First-principles data

wurtzite GaN (space group P63mc), Ge on Ga's site next to Sc on Ga's site, charge +1 | DFT-r2SCAN (remark: such values missed their lab check) | N 1s E$_{B}$(defective) − E$_{B}$(pristine) in the initial-state picture for an atom 1.1 Å from the defect centre: 0.50 eV | N 1s binding-energy shift from the defect-free crystal in the initial-state approximation (average of 2 atoms 2.5 Å from the defect center): 0.95 eV | initial-state N 1s BE shift vs. pristine bulk (one atom at 2.6 Å from the defect center, lower-valued of 2 distinct environments there): -0.08 eV | initial-state N 1s core-level shift (CLS, binding-energy scale) from pristine bulk for one atom in the shell 2.6 Å from the defect center, higher in value of the shell's 2 site classes: -0.01 eV | N 1s E$_{B}$(defective) − E$_{B}$(pristine) in the initial-state picture for an atom 3.3 Å from the defect centre: 0.91 eV | initial-state N 1s BE shift vs. pristine bulk (one atom at 3.5 Å from the defect center, lower-valued of 2 distinct environments there): -0.15 eV
h-BN (space group P63/mmc), Al on B's site next to Si on B's site, at the measured lattice, charge -1 | DFT-r2SCAN (remark: such values missed their lab check) | initial-state N 1s core-level shift (CLS, binding-energy scale) from pristine bulk for one atom in the shell 3.2 Å from the defect center, higher in value of the shell's 2 site classes: -1.35 eV | N 1s E$_{B}$(defective) − E$_{B}$(pristine) in the initial-state picture for an atom 3.8 Å from the defect centre: -1.41 eV | N 1s E$_{B}$(defective) − E$_{B}$(pristine) in the initial-state picture for an atom 4.0 Å from the defect centre: -1.51 eV
orthorhombic N$_{2}$OSi$_{2}$ (space group #36), aluminum–oxygen defect pair (Al$_\text{Si}$–O$_\text{N}$), charge state 0 | DFT-r2SCAN (remark: such values missed their lab check) | N 1s E$_{B}$(defective) − E$_{B}$(pristine) in the initial-state picture for an atom 2.8 Å from the defect centre: 0.26 eV | N 1s E$_{B}$(defective) − E$_{B}$(pristine) in the initial-state picture for an atom 3.0 Å from the defect centre: 0.26 eV | O 1s E$_{B}$(defective) − E$_{B}$(pristine) in the initial-state picture for an atom 3.1 Å from the defect centre: 0.37 eV | Si 2p E$_{B}$(defective) − E$_{B}$(pristine) in the initial-state picture for an atom 3.2 Å from the defect centre: -0.21 eV | Si 2p E$_{B}$(defective) − E$_{B}$(pristine) in the initial-state picture for an atom 3.5 Å from the defect centre: -0.44 eV | N 1s binding-energy shift from the defect-free crystal in the initial-state approximation (average of 2 atoms 3.6 Å from the defect center): 0.29 eV
wurtzite AlN (space group #186), hafnium–nitrogen defect pair (Hf$_\text{Al}$–N$_\text{i}$), charge state -2 | DFT-r2SCAN (remark: such values missed their lab check) | N 1s binding-energy shift from the defect-free crystal in the initial-state approximation (average of 2 atoms 3.4 Å from the defect center): -1.45 eV